Simulation summary

When a Sc3Pd2Zn(1 1 0) slab (space group P4/mmm) (film thickness 7.0 Å) is calculated with r2SCAN+SOC (remark: doubtful: it includes the strain energy of another functional's geometry), the surface energy σ is 1.36 J/m^2. We ran PET-MAD-S 1.6 (machine-learned potential) on a K2Ag2GeS4(0 0 1) slab (space group Fddd) (film thickness 15.5 Å) and found that its surface energy σ is 0.24 J/m^2. We ran r2SCAN+SOC on a TaRh2(0 0 1) slab (space group I41/amd) (film thickness 6.0 Å) (remark: doubtful: it includes the strain energy of another functional's geometry) and found that its surface energy σ is 2.86 J/m^2. When the (100) surface of SrRh2Bi2 (space group P21/m) (9.6 Å film) is calculated with PET-OMat-S (machine-learned potential), the surface energy σ is 0.54 J/m^2. We ran DFT (LDA) on a TiPt7(1 0 0) slab (space group I4/mmm) (film thickness 7.8 Å) (remark: doubtful: it includes the strain energy of another functional's geometry) and found that its surface energy σ is 2.75 J/m^2. We ran PET-MAD-S 1.6+D3(BJ) (machine-learned potential) on a Cs2RbAsF6(1 1 0) slab (space group Fm-3m) (film thickness 13.3 Å) and found that its surface energy σ is 0.27 J/m^2. We ran LAK on the (110) surface of LiAlO2 (space group I41/amd) (8.2 Å film) (remark: doubtful: it includes the strain energy of another functional's geometry) and found that its surface energy σ is 2.17 J/m^2. When the (110) surface of Ti3Ru (space group Fm-3m) (4.4 Å film) is calculated with DFT-r2SCAN, the surface energy σ is 2.03 J/m^2. When the (010) surface of NbPtGe (space group P21/m) (3.9 Å film) is calculated with MACE-MPA-0 (machine-learned potential), the surface energy σ is 1.53 J/m^2. We ran GAM on a CoAg2Cu2(1 0 1) slab (space group I4/mmm) (film thickness 8.1 Å) (remark: doubtful: it includes the strain energy of another functional's geometry) and found that its surface energy σ is 1.25 J/m^2. When an In2AlSb3(1 0 0) slab (space group Pmmn) (film thickness 12.5 Å) is calculated with DFT-PBEsol, the surface energy σ is 0.48 J/m^2. We ran PET-OMat-S (machine-learned potential) on an Y2Pt(0 0 1) slab (space group Pnma) (film thickness 17.4 Å) and found that its surface energy σ is 0.78 J/m^2. When the (111) surface of Ba2OsH6 (space group Fm-3m) (13.8 Å film) is calculated with MACE-MPA-0 (machine-learned potential), the surface energy σ is 0.36 J/m^2. When an YbBr2(0 1 0) slab (space group Pnnm) (film thickness 10.1 Å) is calculated with r2SCAN+D4 (remark: doubtful: it includes the strain energy of another functional's geometry), the surface energy σ is 0.36 J/m^2. When the (11-20) surface of AgInSe2 (space group P3m1) (4.3 Å film) is calculated with DFT (LDA) (remark: doubtful: it includes the strain energy of another functional's geometry), the surface energy σ is 0.30 J/m^2. We ran DFT-r2SCAN on a Nb3Rh(1 1 0) slab (space group Fm-3m) (film thickness 6.8 Å) and found that its surface energy σ is 2.44 J/m^2. We ran vdW-DF2 on a Ga2BN3(1 0 0) slab (space group Imm2) (film thickness 5.9 Å) (remark: doubtful: it includes the strain energy of another functional's geometry) and found that its surface energy σ is 1.36 J/m^2. We ran MACE-MPA-0 (machine-learned potential) on the (100) surface of La2PtPd2 (space group Immm) (12.4 Å film) and found that its surface energy σ is 1.02 J/m^2. We ran DFT-PBEsol on the (10-10) surface of PdAgSn2 (space group P-3m1) (10.8 Å film) and found that its surface energy σ is 0.90 J/m^2. We ran PET-OMat-S (machine-learned potential) on a Ca2Rh(1 0 1) slab (space group I4/mcm) (film thickness 6.9 Å) and found that its surface energy σ is 0.61 J/m^2. We ran HISS on a VPt5Ni6(0 0 1) slab (space group Immm) (film thickness 11.3 Å) (remark: doubtful: it includes the strain energy of another functional's geometry) and found that its surface energy σ is 2.05 J/m^2. We ran MACE-MPA-0 (machine-learned potential) on a Ti2ZnO(0 0 1) slab (space group Cmcm) (film thickness 8.2 Å) and found that its surface energy σ is 1.28 J/m^2. As measured, Au (Fm-3m) has a mean surface energy of 1.4 J/m² (solid-vapor). When an Au(0001) slab (space group R-3m) (film thickness 4.8 Å) is calculated with optPBE-vdW, the surface energy σ is 0.84 J/m^2. We ran vdW-DF2 on the (110) surface of CuBi3O6 (space group P2/m) (12.6 Å film) (remark: doubtful: it includes the strain energy of another functional's geometry) and found that its surface energy σ is 0.71 J/m^2. We ran r2SCAN+SOC on the (11-20) surface of WTi2VC4 (space group R3m) (7.5 Å film) (remark: doubtful: it includes the strain energy of another functional's geometry) and found that its surface energy σ is 3.25 J/m^2. We ran DFT (LDA) on a MnFe2(0 0 1) slab (space group Fmmm) (film thickness 11.9 Å) (remark: doubtful: it includes the strain energy of another functional's geometry) and found that its surface energy σ is 3.39 J/m^2. We ran HISS on a Pd8AuIn2(1 1 0) slab (space group C2/m) (film thickness 7.7 Å) (remark: doubtful: it includes the strain energy of another functional's geometry) and found that its surface energy σ is 1.44 J/m^2. When a Rb2NaMnF6(1 0 0) slab (space group I4/mmm) (film thickness 11.7 Å) is calculated with HISS (remark: doubtful: it includes the strain energy of another functional's geometry), the surface energy σ is 0.39 J/m^2. We ran DFT-r2SCAN on the (110) surface of CdSn3Te4 (space group P4/mmm) (6.2 Å film) and found that its surface energy σ is 0.15 J/m^2. We ran BEEF-vdW on a Ti2Ni3(0 0 1) slab (space group Cmcm) (film thickness 8.5 Å) (remark: doubtful: it includes the strain energy of another functional's geometry) and found that its surface energy σ is 1.88 J/m^2. We ran DFT-PBEsol on a ScNiP(0 1 0) slab (space group Pnma) (film thickness 3.7 Å) and found that its surface energy σ is 2.10 J/m^2. We ran DFT-PBEsol on a Sc2ZrO(10-10) slab (space group P63/mmc) (film thickness 10.9 Å) and found that its surface energy σ is 1.74 J/m^2.